Simulation summary

* gaseous chlorine monofluoride (ClF), Cl atom (bonded to F), isolated molecule: r²SCAN+rVV10 bond length Cl-F 1.63 Å